First-principles data

Compound	Space group	System	Theory	Result
ZnCdO2	#123	ε_[001] = +1.2%, uniaxial	HSE06	lowest optical-branch frequency at the BZ center (negative for an imaginary mode) -131.9 cm-1
Zn2AlNO2	#36	-	r2SCAN	lowest optical-branch frequency at the BZ center (negative for an imaginary mode) 116.6 cm-1; orientationally averaged electronic relative permittivity ε_r,∞ 4.125; isotropically averaged refractive index n(λ → ∞) 2.031
Au3TaS3Te	R3m	-	PET-MAD-S 1.6 (machine-learned potential)	lowest optical-branch frequency at the BZ center (negative for an imaginary mode) 27.30 cm-1
In3AlAs3Sb	#25	-	CHGNet 0.3.0 (machine-learned potential)	lowest optical-branch frequency at the BZ center (negative for an imaginary mode) 16.24 cm-1
alpha-TiPt	-	(001)-plane biaxial strain: +2%	MACE-MPA-0 (machine-learned potential)	lowest optical-branch frequency at the BZ center (negative for an imaginary mode) 59.96 cm-1
Li2SiS3	#9	-	HSE06	lowest optical-branch frequency at the BZ center (negative for an imaginary mode) 99.84 cm-1
Ga2Al2Te3Se3	#8	-	rVV10	lowest optical-branch frequency at the BZ center (negative for an imaginary mode) 34.44 cm-1
PtSSe	#12	(100)-plane biaxial strain: +1.2%	optPBE-vdW	lowest optical-branch frequency at the BZ center (negative for an imaginary mode) 92.59 cm-1
Sc2Te	#139	-	PET-OMAD-S (machine-learned potential)	lowest optical-branch frequency at the BZ center (negative for an imaginary mode) 78.20 cm-1
cubic monocalcium silicate perovskite	#221	(110)-plane biaxial strain: +3%	optPBE-vdW	lowest optical-branch frequency at the BZ center (negative for an imaginary mode) 161.9 cm-1
Ca2ZnNi2	Immm	+1.6% biaxial strain in the (100) plane	SevenNet-l3i5 (machine-learned potential)	lowest optical-branch frequency at the BZ center (negative for an imaginary mode) 89.85 cm-1
CaCdC4N4S4	#5	-	r2SCAN	lowest optical-branch frequency at the BZ center (negative for an imaginary mode) 61.91 cm-1
wurtzite-derived Zn2PN3	-	-	PBEsol	lowest optical-branch frequency at the BZ center (negative for an imaginary mode) 127.5 cm-1; orientationally averaged electronic relative permittivity ε_r,∞ 5.462; isotropically averaged refractive index n(λ → ∞) 2.337
Bi2ScAlO6	#148	-	r2SCAN	lowest optical-branch frequency at the BZ center (negative for an imaginary mode) 89.30 cm-1; κ_l,avg (300 K) 3.277 W/(m K); lattice contribution to the thermal conductivity normal to the c axis at 300 K 3.154 W/(m K); lattice contribution to the c-axis thermal conductivity at 300 K 3.524 W/(m K); isotropic average of the lattice thermal conductivity tensor at 300 K in the absence of isotopic disorder 3.278 W/(m K)
TaVSn	#74	-	PBEsol	lowest optical-branch frequency at the BZ center (negative for an imaginary mode) 30.10 cm-1
HgCd3SeTe3	#160	-	SevenNet-0 (machine-learned potential)	lowest optical-branch frequency at the BZ center (negative for an imaginary mode) 19.08 cm-1